Simulation summary

1. Ba2 F6 K1 (Immm): HSE06 calculated band gap 0.00 eV
2. Ag3 Cs1 Sm2 Te5 (Cmcm): HSE06 (remark: 4f levels left out) calculated band gap 1.56 eV